Computed values

4-atom Ni cluster on α-cristobalite SiO2(101) at 4.9 F nm⁻², most stable configuration found, no reaction with the surface | HSE06+D3(BJ)//r2SCAN+rVV10 (remark: the same calculation in r2SCAN+rVV10 missed its lab check; rests on an intact structure that is metastable against reacting with the surface; the program warned about an electronic state) | energy to split into supported clusters of 2 and 2 atoms: 1.75 eV
adsorbed molybdenum cluster of 4 atoms on single-layer MoTe2, most stable configuration found, no reaction with the surface | rev-vdW-DF2 (remark: the same calculation in r2SCAN+rVV10 missed its lab check; rests on an intact structure that is metastable against reacting with the surface) | energy to split into supported clusters of 2 and 2 atoms: 3.13 eV
4-atom Ni cluster on TiN(111) terminated by a complete NH layer at the positions of the next N layer, most stable configuration found, no reaction with the surface | RPBE (remark: the same calculation in r2SCAN+rVV10 missed its lab check; rests on an intact structure that is metastable against reacting with the surface; an idealized termination) | energy to split into supported clusters of 2 and 2 atoms: 2.44 eV